Within one-shot HSE06 on r²SCAN+rVV10 orbitals and geometries, a free-standing (101) film of 8 cation layers cut from polar orthorhombic (Pca21) Hf0.5Zr0.5O2 (polar axis c, Hf and Zr in alternate planes, with 1 × (O replaced by N on the positive face and H⁺ added on the negative face) per 37 Å² cell) (remark: not checked against measurements; the bare film is only metastable) is found to have a ΔE per added surface charge pair vs. the bare slab (NH$_{3}$ consumed, H$_{2}$O released, ΔE < 0 is favorable) of 0.194 eV.
Within r²SCAN on r²SCAN+rVV10 geometries, a free-standing (001) film of 6 cation layers cut from antipolar orthorhombic (Pbca) ZrO2 (indexed on a 10.1 × 5.3 × 5.1 Å cell, with 5 H2O taken up on each face per 53 Å² cell) (remark: the same calculation in r2SCAN+rVV10 missed its lab check; the bare film is only metastable) is found to have a mean H$_{2}$O uptake energy per molecule, relative to the adsorbate-free film (negative if downhill) of -1.436 eV.
an isolated slab with 6 metal-atom layers built from bulk antipolar Pbca HfO$_{2}$ in the (100) orientation (2 O replaced with 2 NH per face per 26 Å² surface unit cell, indices based on a 10.0 × 5.2 × 5.0 Å unit cell) was studied in one-shot HSE06 on r²SCAN+rVV10 orbitals and geometries (remark: not checked against measurements; the bare film is only metastable), where its energy per O-to-NH exchange on the clean film by reaction with NH$_{3}$ and loss of H$_{2}$O (products minus reactants) equals 0.807 eV.